According to r2SCAN+rVV10 with HSE06 band edges, a film of Pb(111) on orthorhombic perovskite-structured LaScO3(001) has an electron barrier of 2.41 eV.